Within ωB97M-V/C-PCM//B3LYP-D4, the aqueous cleavage of the Si-N bond of Si(OSiH3)2(NH2)-NHSiH3 (a cluster model of silicon oxynitride) by water (helped by H3PO4) (3 further explicit waters, etchant at 1 mol/L, associative path) (remark: this method missed its lab check) is found to have a free energy of the product complex with respect to the isolated reactants at 25 °C of -12.2 kJ mol⁻¹. the gas-phase ion-pair formation e⁻ + AsH2I → AsHI⁺ + H⁻ + e⁻ was studied in PBE0-D3(BJ)//ωB97X-D3(BJ) (remark: not checked against measurements), where its 0 K thermochemical threshold energy equals 10.77 eV. A surface Rh atom (bonded to H and 9 Rh, and to Si of the adsorbate; 0.1 Å above the adsorbate-free surface's top heavy atom) beside intact adsorbed SiH(NMe2)3 on bare Rh(111) slab (adsorbate coverage of 1.01 per nm²) was studied in r2SCAN+rVV10 (remark: partly dissociated, with a bond stretched by over 18%; at best metastable, as a reacted form is lower), where its Rh–H bond length equals 1.69 Å, its min. Rh-Rh bond distance equals 2.66 Å, its longest Rh–Rh bond length equals 2.76 Å and its Rh–Si bond length to the adsorbate equals 2.58 Å. Fᵢ–Al_Si in Si (lowest-energy structure taken separately for each charge) was studied in HSE06, where its V_rel (q = 0) equals 17.5 Å3, its dE_f/dε for biaxial strain in the (001) plane, tension positive, q = 0 equals -135 meV/%, its strain sensitivity of the defect formation energy under [110] uniaxial tensile stress, signed minimum over orientations (q = 0) equals -95 meV/% and its rate of change of the formation energy with uniaxial-stress tensile strain along [110], q = 0, highest value over orientations equals -31 meV/%.